| Formula | Symmetry | Theory | Enthalpy of mixing ΔH_mix with respect to pure P63/mmc silicon and P63/mmc germanium [meV atom⁻¹] |
|---|---|---|---|
| SiGe | Cmc2_1 | PET-MAD-S 1.6 (machine-learned potential) | 9.402 |